DFT results

Formula & System & Theory & Remark & Result \\
\hline
atomic F adsorbate on Ge(111) capped with one H per top Ge atom & adsorbate density 0.80 nm^-2 & r²SCAN+rVV10 & a self-trapped state could be lower; the gap nearly closes, so it's sensitive to the cell and method; at best metastable, as a reacted form is lower in r2SCAN+rVV10 & nonlocal correlation contribution to the adsorption energy (dispersion) -0.07 eV; zero-point energy change upon adsorption (ΔZPE) 0.05 eV; maximum harmonic frequency of the adsorbate 482 cm-1 \\
HF/ZrN(100) adsorption system with a bare substrate & coverage 0.73 per nm², reacted: split into F (on Zr) and H (on Zr), 1 F-H bond opened & r²SCAN+rVV10 & the program warned about an electronic state & nonlocal correlation contribution to the adsorption energy (dispersion) -0.03 eV \\
HF adsorbed on the clean m-ZrO2(001) surface & coverage 0.93 per nm², reacted: split into F (on Zr) and H (on O), 1 F-H bond opened & r²SCAN+rVV10 & the surface is metastable, as it has a lower form & nonlocal correlation contribution to the adsorption energy (dispersion) -0.10 eV \\
SOCl2 adsorbed on bare cubic TaN(100), distorted & coverage 0.65 per nm², reacted: split into SO (on Ta) and 2 × Cl (on Ta), 2 S-Cl bonds opened & r²SCAN+rVV10 & distant slab atoms move, so it may depend on the cell's size; the thin slab distorts; the surface is metastable, as it has a lower form & nonlocal correlation contribution to the adsorption energy (dispersion) -0.44 eV \\
atomic Cl adsorbed on Si(111), with one OH on each top Si atom & adsorbate density 0.87 nm^-2 & r²SCAN+rVV10 & a self-trapped state could be lower; the gap nearly closes, so it's sensitive to the cell and method; an idealized termination & nonlocal correlation contribution to the adsorption energy (dispersion) -0.12 eV; zero-point energy change upon adsorption (ΔZPE) 0.03 eV; maximum harmonic frequency of the adsorbate 164 cm-1 \\
InCp adsorbed on bare bixbyite In2O3(111) & coverage 0.56 per nm², intact & r²SCAN+rVV10 & partly dissociated, with a bond stretched by over 18%; electrons probably enter the slab's conduction band, so it's sensitive to the cell and method; a lower structure may have been missed & nonlocal correlation contribution to the adsorption energy (dispersion) -0.43 eV \\
Br2 on clean W(110) & coverage 0.88 per nm², reacted: split into 2 × Br (on W), 1 Br-Br bond opened & r²SCAN+rVV10 & - & nonlocal correlation contribution to the adsorption energy (dispersion) -0.44 eV \\
SiHCl3 adsorbed on Ru(0001)-(2×2)-O with 0.25 ML O in hcp hollows & coverage 0.99 per nm², reacted: split into SiCl2 (on O and Ru), H (on Ru) and Cl (on Ru), 1 Si-H and 1 Si-Cl bonds opened & r²SCAN+rVV10 & - & nonlocal correlation contribution to the adsorption energy (dispersion) -0.67 eV \\
F2 adsorbed on bare Co(0001) & coverage 1.19 per nm², reacted: split into 2 × F (on Co), 1 F-F bond opened & r²SCAN+rVV10 & - & nonlocal correlation contribution to the adsorption energy (dispersion) -0.17 eV \\
RuCp2 adsorbed on fluorinated rutile SnO2(110), with 4.7 terminal F and 4.7 bridging F per nm² & molecular adsorption, coverage 0.78 nm⁻² & r²SCAN+rVV10 & the gap nearly closes, so it's sensitive to the cell and method & nonlocal correlation contribution to the adsorption energy (dispersion) -0.48 eV \\
SOCl2 on clean Mo(110) & coverage 0.89 per nm², reacted: split into S (on Mo), O (on Mo) and 2 × Cl (on Mo), 1 S-O and 2 S-Cl bonds opened & r²SCAN+rVV10 & - & nonlocal correlation contribution to the adsorption energy (dispersion) -0.57 eV \\
XeF2 on TiN(111) terminated by a complete O layer in the following N positions, with H on one third of the O & coverage 1.08 per nm², reacted: split into Xe (unbound) and 2 × F (on Ti), 2 Xe-F bonds opened & r²SCAN+rVV10 & an idealized termination & nonlocal correlation contribution to the adsorption energy (dispersion) -0.10 eV \\
HCl adsorbed on bare monoclinic HfO2(001) & coverage 0.95 per nm², reacted: split into Cl (on Hf) and H (on O), 1 Cl-H bond opened & r²SCAN+rVV10 & the surface is metastable, as it has a lower form & nonlocal correlation contribution to the adsorption energy (dispersion) -0.19 eV \\
NH2/β-Ga2O3(010) (clean surface) & molecular adsorption, coverage 0.73 nm⁻² & r²SCAN+rVV10 & the gap nearly closes, so it's sensitive to the cell and method; the surface is metastable, as it has a lower form & nonlocal correlation contribution to the adsorption energy (dispersion) -0.10 eV; zero-point energy change upon adsorption (ΔZPE) 0.24 eV; maximum harmonic frequency of the adsorbate 3558 cm-1 \\
HCl/NiO(100) adsorption system with a bare substrate & coverage 0.73 per nm², reacted: split into Cl (on Ni) and H (on O), 1 Cl-H bond opened & r²SCAN+rVV10 & no Hubbard U & nonlocal correlation contribution to the adsorption energy (dispersion) -0.15 eV \\
Cl2 on clean Rh(111) & coverage 1.01 per nm², reacted: split into 2 × Cl (on Rh), 1 Cl-Cl bond opened & r²SCAN+rVV10 & - & nonlocal correlation contribution to the adsorption energy (dispersion) -0.38 eV \\